RPBE run on Si vacancy on the Si-terminated (001) surface of C11b MoSi2, unreconstructed surface, lowest-energy termination (remark: the same calculation in r2SCAN missed its lab check on pure metals' adatoms; this ideal face wouldn't be stable in equilibrium; may not be converged with the cell's size) finished: activation energy for diffusion (formation + migration), stoichiometric crystal at 300 °C = 1.39 eV